First-principles data

Q: What does LDA give for a (100)-oriented film of Sc2Ni2In (about 7 Å thick (on the ordered crystal's own axes))?
A: The work function Φ is 3.6 eV.

Task: estimate the HISS result for the (110) triclinic BaVSn2F8 surface [P-1, #2] (10.4 Å film).
Answer: largest local magnetic moment (spin contribution) 2.431 Bohr magnetons

Q: What does r2SCAN give for Mn substituting for Cd (site 1 of 2) in Mg2BeCdS4 [R3m] (1 in 6)?
A: The unit cell dimension a is 3.880 Å, the lattice parameter c is 77.50 Å, the average distance from the dopant site to its 4 nearest neighbors is 2.380 Å and the ΔV/V (per-atom volumes) is -0.753 %.

Task: estimate the PBEsol+SOC result for Cr substituting for In in InN [F-43m] (1 in 16) (remark: doubtful: the moment doesn't fit the electron count, so bands are partly filled on this k-mesh).
Answer: net spin magnetisation per cell 2.036 Bohr magnetons, largest local magnetic moment (spin contribution) 1.849 Bohr magnetons and maximum on-site orbital magnetic moment (absolute value) 0.036 Bohr magnetons

Q: What does PBEsol give for the neutral Ti self-interstitial (Ti_i) in hexagonal Ti4ZnInN2 [P-6m2, #187] (32-atom cell, from the pure elements)?
A: The formation energy E_f is 0.8 eV.

Q: What does HISS give for the (11-20) surface of Sr2NiCu [R3m] (6.2 Å film)?
A: The calculated electronic band gap is 0.0 eV.

Q: What does PBEsol give for rhombohedral Zr2W2C3 [R-3m, #166] (remark: without LO-TO splitting)?
A: The highest-frequency Γ mode without LO–TO splitting is 660 cm⁻¹.

Q: What does PBEsol give for the (11-20) surface of CsY2TlSe4 [P-6m2] (8.3 Å film)?
A: The γ_surf is 0.5 J/m².